DFT results

Compound  Symmetry  experimental value  Theory  Result
cubic KNbO3  -  C44 = 90 GPa (cubic perovskite)  vdW-DF3-opt2  elastic constant C33 409 GPa; elastic constant C44 94.8 GPa; elastic constant C66 94.8 GPa
YCd4O(BO3)3  #8  -  HSE06+D3  computed least direct gap 4.01 eV